DFT results

crystal	space group	case	functional	remark	result	expt.
LiNd3SiSe4S3	P63	-	r2SCAN+rVV10	4f moments left out	net moment 0.00 μB/atom	-
Fe3O4	Imma	-	r2SCAN+U	-	calculated band gap 0.46 eV	-
BaCu₂As₂	P3̄m1	-	DFT-PBEsol	-	net moment 0.00 μB/atom	-
Sc₂Mo₃Si₃	I4/m	-	r2SCAN+rVV10	-	density 6.14 g/cm³; energy above competing phases 108 meV/atom; cohesive energy 5.68 eV/atom; states at Fermi level 0.53 per eV per atom	-
ordered Ga₀.₇₅Al₀.₂₅Sb	I4̄2m	-	r2SCAN+rVV10	-	net moment 0.00 μB/atom	-
Sm₂ScV₃O₁₂	I4₁/amd	window: 700 1000	DFT (r2SCAN)	-	strongest infrared line between 700 and 1000 cm⁻¹ 762 cm⁻¹; strength of the strongest infrared line between 700 and 1000 cm⁻¹ 4780 km/mol per formula unit; strength per volume of all the infrared lines between 700 and 1000 cm⁻¹ 55.50 km/mol per Å³; share of the strongest infrared line between 700 and 1000 cm⁻¹ in the strength of all 26 %; highest vibration at Γ, without the longitudinal shift 981 cm⁻¹	-
Na₂TiWO₆	P2₁/c	-	DFT (r2SCAN)	-	volume 11.0 Å³/atom	-
LiNiN	P6̄m2	-	DFT (r2SCAN)	-	energy of formation -0.08 eV/atom	-
η-MgZn₂	-	-	DFT (r2SCAN)	-	net moment 0.00 μB/atom	-
Cs₂SCl₅	P4/mmm	gap: G0W0, wavelength: 589, thickness: 500	r2SCAN+rVV10	-	calculated Kane energy of the transition across the least direct gap 0.04 eV	-
half-Heusler NbCoSb	-	-	DFT (r2SCAN)	-	volume 17.5 Å³/atom	-
CsSbO₂	C2/c	temperature: 300	Boltzmann equation in PET-MAD, on a structure that the potential relaxed and DFT didn't	-	mean lattice thermal conductivity at 300 K by the Boltzmann equation in a learned potential 1.48 W/(m K); lattice thermal conductivity in its best direction at 300 K by the Boltzmann equation in a learned potential 2.63 W/(m K); lattice thermal conductivity in its worst direction at 300 K by the Boltzmann equation in a learned potential 0.64 W/(m K); ratio of the best direction's lattice thermal conductivity to the worst's at 300 K by the Boltzmann equation in a learned potential 4.12; mean lattice thermal conductivity with one isotope of each element at 300 K by the Boltzmann equation in a learned potential 1.48 W/(m K); mean width of the phonons, as a share of their frequency, at 300 K by the Boltzmann equation in a learned potential 3.8 %	-
Ba₂PI	P3̄m1	-	DD-r2SCANH with spin-orbit coupling	-	excess of the least direct gap over the band gap by DD-r2SCANH 0.02 eV	-
ZnFe₆O₇	R3̄	-	r2SCAN+U	-	density 5.96 g/cm³	-
Ca₄NF₅	Immm	-	the Bethe-Salpeter equation (on r2SCAN's bands)	-	total oscillator strength of the first bright exciton 0.62 per nm³; height of the lowest singlet exciton above the lowest triplet 50.2 meV; best-polarised oscillator strength of the first bright exciton 1.9 per nm³; binding energy of the lowest singlet exciton by the Bethe-Salpeter equation 0.868 eV; height of the first bright exciton above the lowest singlet 19 meV; separation of the lowest singlet from the first that isn't dark 19 meV	-
Hf₂Ni₂Bi₅	R3m	-	DFT (r2SCAN)	-	energy of formation -0.22 eV/atom	-
Tb₂TaWC₃	Cm	-	PET-OMat, Reuss's bound at 300 K, on a structure that the potential relaxed and DFT didn't	-	Reuss bulk modulus at 300 K by a learned potential 151.4 GPa	-
RbICl2	R-3m	carriers: both	a calculation of masses (PBEsol's bands fitted to HSE06's, with spin-orbit coupling)	-	complexity factor of the holes in HSE06 1.8; assured complexity factor of the holes in HSE06 1.3; least vertical distance from the holes' band to the next, near its edge, in HSE06 0.58 eV	-
La2Ge2NH	Amm2	-	DFT (r2SCAN)	-	energy of formation -0.91 eV/atom	-
Th₂FeSi₃	P6/mmm	-	DFT (r2SCAN)	-	volume 20.1 Å³/atom	-
CuI	C2/m	-	HSE06+D3	-	calculated band gap 2.79 eV	CuI (γ, F-43m): band gap = 3.1 eV (direct)
DyCl3	C2/m	-	r2SCAN+rVV10	4f moments left out	net moment 0.00 μB/atom	-
GaSnO(BO3)	Pnma	-	r2SCAN+rVV10	-	density 5.10 g/cm³; energy above competing phases 44 meV/atom; cohesive energy 5.56 eV/atom	-
TlNdS₂	R3̄m	-	r2SCAN+rVV10	-	volume 27.6 Å³/atom	-